First-principles data

transition-state theory on HSE06-D3(BJ)//r2SCAN+rVV10 with a CCSD(T) cluster correction gives the reaction N-H* + AlMe3 → N-AlMe2* + CH4 (first ligand exchange) on α-cristobalite SiO2(101) with a surface NH2 density of 4.9 nm⁻² (simulation box cross-sectional area: 1.63 nm2) (remark: r2SCAN+rVV10 missed its lab check on barriers; the surface is metastable, as it has a lower form) a log10 of the rate constant of crossing the barrier in s⁻¹ (from the adsorbed state, 100 °C) of -6.1, a log10 of the rate constant of crossing the barrier in s⁻¹ (from the adsorbed state, 200 °C) of -2.3, a log10 of the rate constant of crossing the barrier in s⁻¹ (from the adsorbed state, 300 °C) of 0.1 and a log10 of the rate constant of crossing the barrier in s⁻¹ (from the adsorbed state, 400 °C) of 1.9.

transition-state theory on ωB97M-V//r2SCAN+rVV10 predicts that the reaction SiH4(g) → SiH3* + H* (dissociative adsorption) at the two atoms of one dimer (bare Ge and bare Ge) on otherwise H-terminated Si(001)-(2×1) (slab model with a 2.36 nm² lateral cell) (remark: r2SCAN+rVV10 missed its lab check on barriers) has a log10 of the rate constant of crossing the barrier in s⁻¹ (from the adsorbed state, 800 °C) of 8.9 and a log10 of the rate constant of crossing the barrier in s⁻¹ (from the adsorbed state, 1000 °C) of 9.4.

transition-state theory on RPBE//r2SCAN+rVV10 predicts that the reaction SiH2Cl* → SiH2* + Cl* (decomposition of an adsorbed fragment; the group's Cl moves to a surface Si atom that is three or more bonds from its site, and its Si atom bonds to a surface Si atom that is two bonds from its site) at the two atoms of one dimer (Si-SiH2Cl and Si-Cl) on clean Si(001)-(2×1) apart from the reaction site (slab model with a 2.36 nm² lateral cell) (remark: r2SCAN+rVV10 missed its lab check on barriers; a state with two lone dangling bonds may have a lower, spin-polarized form) has a log10 of the rate constant of crossing the barrier in s⁻¹ (400 °C) of 5.6, a log10 of the rate constant of crossing the barrier in s⁻¹ (600 °C) of 7.1, a log10 of the rate constant of crossing the barrier in s⁻¹ (800 °C) of 8.0 and a log10 of the rate constant of crossing the barrier in s⁻¹ (1000 °C) of 8.6.